Simulation summary

SOGGA predicts that monoclinic ordered CaGe2As0.5P1.5 (Pm) has a density of states N(E) averaged over approximately E_F ± 0.2 eV of 0.088 states/eV per atom.